compound	symmetry	case	functional	remark	result
Ag7In3	P3m1	-0.8% uniaxial strain along [0001]	PET-MAD-S 1.6 (machine-learned potential)	-	energy relative to the unstrained cell 0.224 meV/atom; uniaxial stress, positive in tension -0.434 GPa
olivine-type LiCdPO4	-	[100] axis strained uniaxially by -0.75%	DFT-PBEsol	-	energy relative to the unstrained cell 0.216 meV/atom; uniaxial stress, positive in tension -0.592 GPa
In2PAs	R3m	biaxial ε∥ = +2.4%, (0001) plane	GFN1-xTB (tight binding)	-	energy relative to the unstrained cell 9.507 meV/atom; mean in-plane stress, positive in tension 2.302 GPa
spinel nickel orthogermanate	-	biaxial ε∥ = -0.8%, (001) plane	rigid-ion Morse (force field)	-	energy relative to the unstrained cell 1.163 meV/atom; mean in-plane stress, positive in tension -2.329 GPa
CdCrF4	I4/mcm	+1.5% [110]/[001] shear strain	PET-OMat-S (machine-learned potential)	-	energy relative to the unstrained cell 0.285 meV/atom; shear stress 0.448 GPa
InAlP2	P-4m2	biaxial ε∥ = -1%, (001) plane	GFN1-xTB (tight binding)	-	energy relative to the unstrained cell 1.312 meV/atom; mean in-plane stress, positive in tension -0.887 GPa
MnFe2Co2Ni7	Pmmm	(001)-plane biaxial strain: -3%, cell clamped out of plane	MEAM (force field)	-	energy relative to the unstrained cell 28.98 meV/atom; mean in-plane stress, positive in tension -14.81 GPa
SnSi3C4	Amm2	[001] axis strained uniaxially by +1.5%	GFN1-xTB (tight binding)	-	energy relative to the unstrained cell 1.732 meV/atom; uniaxial stress, positive in tension 3.204 GPa
Heusler TiFe2Sn	Fm-3m	+1% biaxial strain in the (001) plane, other dimensions held	CHGNet 0.3.0 (machine-learned potential)	-	energy relative to the unstrained cell 1.959 meV/atom; mean in-plane stress, positive in tension 2.065 GPa
HfO2 (hafnium(IV) oxide)	P-3m1	+5.4% [11-20]/[0001] shear strain	PET-OMat-S+D3(BJ) (machine-learned potential)	-	energy relative to the unstrained cell 0.988 meV/atom; shear stress 0.417 GPa
GeSi4	Cm	biaxial ε∥ = +1%, (100) plane	GFN1-xTB (tight binding)	-	energy relative to the unstrained cell 2.174 meV/atom; mean in-plane stress, positive in tension 1.536 GPa
MgCdZn2S4	P3m1	-1.5% uniaxial strain along [0001]	DFT-PBEsol	-	energy relative to the unstrained cell 1.373 meV/atom; uniaxial stress, positive in tension -1.359 GPa
chalcopyrite CuInSe2	I-42d	+0.75% biaxial strain in the (001) plane	DFT-PBEsol	-	energy relative to the unstrained cell 0.506 meV/atom; mean in-plane stress, positive in tension 0.453 GPa
AuCu3Sn4	P2/m	biaxial ε∥ = +0.5%, (001) plane	DFT-PBEsol	doubtful	energy relative to the unstrained cell 0.257 meV/atom
WMo2N3	P-3m1	biaxial ε∥ = +2%, (0001) plane	PET-OMAD-S (machine-learned potential)	-	energy relative to the unstrained cell 14.20 meV/atom; mean in-plane stress, positive in tension 11.29 GPa
Zn2SeTe	R3m	biaxial ε∥ = +1.2%, (0001) plane	PET-MAD-S 1.6 (machine-learned potential)	-	energy relative to the unstrained cell 2.623 meV/atom; mean in-plane stress, positive in tension 1.312 GPa
Ba3ZrTi2O9	Pmm2	+1.12% shear strain between [010] and [100]	DFT-PBE	doubtful: the cell may not be fully relaxed	energy relative to the unstrained cell 0.558 meV/atom; shear stress 1.134 GPa
W2MoSi6	C222	biaxial ε∥ = +3%, (001) plane	DFT-PBE	-	energy relative to the unstrained cell 27.55 meV/atom; mean in-plane stress, positive in tension 10.28 GPa
Zn3InAlO6	R3m	biaxial ε∥ = +2%, (0001) plane	PET-OMat-S (machine-learned potential)	-	energy relative to the unstrained cell 6.861 meV/atom; mean in-plane stress, positive in tension 4.464 GPa
Cd2SeTe	P3m1	-1.5% biaxial strain in the (0001) plane	DFT-r2SCAN	-	energy relative to the unstrained cell 3.824 meV/atom; mean in-plane stress, positive in tension -1.156 GPa
In2GeSiO7	Cm	+1.5% uniaxial strain along [100], other dimensions held	DFT-PBEsol	-	energy relative to the unstrained cell 1.329 meV/atom; uniaxial stress, positive in tension 2.769 GPa
Ba2InNbO6 (barium indium niobate)	P4/mmm	(001)-plane biaxial strain: +1%, cell clamped out of plane	SevenNet-l3i5 (machine-learned potential)	-	energy relative to the unstrained cell 3.076 meV/atom; mean in-plane stress, positive in tension 3.198 GPa
ZrCuSi2	P4/nmm	biaxial ε∥ = -2%, (001) plane	PET-MAD-S 1.6 (machine-learned potential)	-	energy relative to the unstrained cell 9.217 meV/atom; mean in-plane stress, positive in tension -4.979 GPa
cubic barium metatitanate	Pm-3m	(001)-plane biaxial strain: +3%, cell clamped out of plane	DFT-PBE	-	energy relative to the unstrained cell 24.89 meV/atom; mean in-plane stress, positive in tension 9.656 GPa
CsRbCl8	Pc	biaxial ε∥ = +0.75%, (100) plane	MACE-MPA-0 (machine-learned potential)	-	energy relative to the unstrained cell 0.075 meV/atom; mean in-plane stress, positive in tension 0.035 GPa
IrNi3Si4	Pm	(100)-plane biaxial strain: +2%, cell clamped out of plane	DFT-PBE	doubtful	energy relative to the unstrained cell 10.95 meV/atom
Co3Ag	Pmmm	biaxial ε∥ = +3%, (001) plane	PET-OMat-S (machine-learned potential)	-	energy relative to the unstrained cell 16.17 meV/atom; mean in-plane stress, positive in tension 6.823 GPa
SnGeS3Se	P1	+3% biaxial strain in the (001) plane	SevenNet-l3i5 (machine-learned potential)	-	energy relative to the unstrained cell 1.961 meV/atom; mean in-plane stress, positive in tension 0.351 GPa
Ru7Co	Amm2	[001] axis strained uniaxially by +0.5%	GFN1-xTB (tight binding)	-	energy relative to the unstrained cell 0.361 meV/atom; uniaxial stress, positive in tension 1.566 GPa
Bi4PO4I	C2/m	(001)-plane biaxial strain: +1.5%, cell clamped out of plane	DFT-PBEsol	-	energy relative to the unstrained cell 4.072 meV/atom; mean in-plane stress, positive in tension 2.440 GPa
SiGe	P-6m2	+0.8% biaxial strain in the (0001) plane	GFN1-xTB (tight binding)	-	energy relative to the unstrained cell 1.469 meV/atom; mean in-plane stress, positive in tension 1.249 GPa
YScTa2O8	C2	+0.5% biaxial strain in the (001) plane	MACE-MPA-0 (machine-learned potential)	-	energy relative to the unstrained cell 0.394 meV/atom; mean in-plane stress, positive in tension 1.043 GPa